Ta3Nb3Pb2 (space group P4mm) | r2SCAN | crystal density: 12.13 g/cc | decomposition energy (negative if stable): 115 meV/atom | cohesive energy (E_coh): 5.99 eV/atom | total DOS at the Fermi energy: 0.88 per eV per atom
Be₂CaAs₂ (space group P-3m1) | r2SCAN+rVV10 | crystal density: 3.95 g/cc | decomposition energy (negative if stable): -116 meV/atom | cohesive energy (E_coh): 3.99 eV/atom
Ca2Pd4Zn3 (space group Cmce) | r2SCAN | crystal density: 7.33 g/cc | decomposition energy (negative if stable): 5 meV/atom | cohesive energy (E_coh): 3.44 eV/atom | total DOS at the Fermi energy: 0.31 per eV per atom
CsAlAs2SeS4 (space group P1) | r2SCAN | crystal density: 3.29 g/cc | decomposition energy (negative if stable): 21 meV/atom | cohesive energy (E_coh): 3.47 eV/atom
Re₅CN₂ (space group P-6m2) | r2SCAN | crystal density: 18.15 g/cc | decomposition energy (negative if stable): 207 meV/atom | cohesive energy (E_coh): 6.74 eV/atom | total DOS at the Fermi energy: 0.51 per eV per atom
Li2Co12Ni7 (space group P-6) | r2SCAN | crystal density: 8.43 g/cc | decomposition energy (negative if stable): 85 meV/atom | cohesive energy (E_coh): 4.34 eV/atom | total DOS at the Fermi energy: 0.92 per eV per atom
In32GeBi30Te (space group P-43m) | r2SCAN+rVV10 | crystal density: 7.02 g/cc | decomposition energy (negative if stable): 4 meV/atom | cohesive energy (E_coh): 2.67 eV/atom | total DOS at the Fermi energy: 0.01 per eV per atom
LiAlGeSe4 (space group I-4) | r2SCAN+rVV10 | crystal density: 4.03 g/cc | decomposition energy (negative if stable): 12 meV/atom | cohesive energy (E_coh): 3.72 eV/atom
Mo₆Zn₇Ca₅O₃₀ (space group P1) | r2SCAN | crystal density: 4.65 g/cc | decomposition energy (negative if stable): 66 meV/atom | cohesive energy (E_coh): 5.22 eV/atom
Nb₃Ru₂O₁₀ (space group P4₂/mnm) | r2SCAN | crystal density: 6.28 g/cc | decomposition energy (negative if stable): 14 meV/atom | cohesive energy (E_coh): 6.31 eV/atom | total DOS at the Fermi energy: 0.20 per eV per atom
La₄Si₄O₁₃ (space group P2₁) | r2SCAN | crystal density: 4.74 g/cc | decomposition energy (negative if stable): 27 meV/atom | cohesive energy (E_coh): 6.80 eV/atom
CsGe₂Nb₈Te₈ (space group P422) | r2SCAN+rVV10 | crystal density: 6.43 g/cc | decomposition energy (negative if stable): -29 meV/atom | cohesive energy (E_coh): 5.05 eV/atom | total DOS at the Fermi energy: 0.12 per eV per atom
CuAl (space group P213) | r2SCAN | crystal density: 5.64 g/cc | decomposition energy (negative if stable): 72 meV/atom | cohesive energy (E_coh): 3.91 eV/atom | total DOS at the Fermi energy: 0.24 per eV per atom [expt.: CuAl (η, C2/m): density = 5.31 g/cm³]
NiLa₂Si (space group Pmmn) | r2SCAN | crystal density: 6.28 g/cc | decomposition energy (negative if stable): -14 meV/atom | cohesive energy (E_coh): 4.91 eV/atom | total DOS at the Fermi energy: 0.54 per eV per atom
CuBa₂S₃ (space group Immm) | r2SCAN+rVV10 | crystal density: 4.54 g/cc | decomposition energy (negative if stable): 49 meV/atom | cohesive energy (E_coh): 4.66 eV/atom | total DOS at the Fermi energy: 0.11 per eV per atom
Be₂RuH₆ (space group C2/m) | r2SCAN | crystal density: 2.97 g/cc | decomposition energy (negative if stable): 31 meV/atom | cohesive energy (E_coh): 3.21 eV/atom
Al₂PI₂Cl (space group I-42d) | r2SCAN | crystal density: 3.32 g/cc | cohesive energy (E_coh): 3.33 eV/atom
Sr7Cu16MgO24 (space group P1) | r2SCAN+U | crystal density: 5.44 g/cc | decomposition energy (negative if stable): 47 meV/atom
Ag₁₀LaBa (space group Pmmm) | r2SCAN | crystal density: 8.54 g/cc | decomposition energy (negative if stable): 21 meV/atom | cohesive energy (E_coh): 3.05 eV/atom | total DOS at the Fermi energy: 0.47 per eV per atom
CoLaGe₃ (space group I4mm) | r2SCAN | crystal density: 7.43 g/cc | decomposition energy (negative if stable): -45 meV/atom | cohesive energy (E_coh): 4.63 eV/atom | total DOS at the Fermi energy: 0.35 per eV per atom
Pt₃CdO₆ (space group Cmmm) | r2SCAN | crystal density: 11.23 g/cc | decomposition energy (negative if stable): -60 meV/atom | cohesive energy (E_coh): 4.35 eV/atom
CaHf2TiRu4 (space group R-3m) | r2SCAN | crystal density: 10.60 g/cc | decomposition energy (negative if stable): 142 meV/atom | cohesive energy (E_coh): 6.08 eV/atom | total DOS at the Fermi energy: 0.37 per eV per atom
Zr₃Sc₂BaC₅ (space group C2/m) | r2SCAN | crystal density: 4.52 g/cc | cohesive energy (E_coh): 6.53 eV/atom | total DOS at the Fermi energy: 0.289 per eV per atom
Al₄Ga₂O₉ (space group P3c1) | r2SCAN | crystal density: 4.89 g/cc | decomposition energy (negative if stable): 13 meV/atom | cohesive energy (E_coh): 5.93 eV/atom